compound; symmetry; method; result
Al2Mn2Ba; I4/mmm, tetragonal; HSE; lowest zone-centre optic mode frequency (negative when imaginary) 93.96 1/cm
PtFe3; P4/mmm, tetragonal; DFT-LDA; enthalpy of formation -0.02 eV per atom
BiPu4P3; Pm-3m, cubic; GGA-PBEsol; "mean density of states in a window of roughly ±0.2 eV centred on EF 3.632 states/eV per atom; spin polarization ratio near the Fermi energy 98.24 %; Voigt–Reuss–Hill shear modulus 46.97 GPa; polycrystalline Young's modulus (Hill) 118.2 GPa; elastic stiffness c11 223.2 GPa; elastic stiffness c12 10.53 GPa"
SnBa2GeO6; P4/mmm, tetragonal; rSCAN; volume 13.1 Å^3/atom